formula & space group & case & method & remark & result \\
\hline
silicon carbide (SiC) & - & Sb diffusing interstitially, 4H, 3+ charge state & CCSD(T) embedded in RPA+ & this method missed its lab check & migration barrier in the (0 0 1) plane 3.79 eV \\
aluminum oxide (Al2O3) & - & Au diffusing interstitially, corundum, 1+ charge state & RPA+ on r2SCAN's orbitals & this method missed its lab check & barrier to long-range migration in 3D 1.43 eV \\
monoclinic hafnia (HfO2) & P21/c, no. 14 & Mn diffusing interstitially, monoclinic, 3+ charge state, unpaired electrons: 4 & HSE06 hybrid DFT & - & migration barrier in the (1 0 0) plane 2.88 eV \\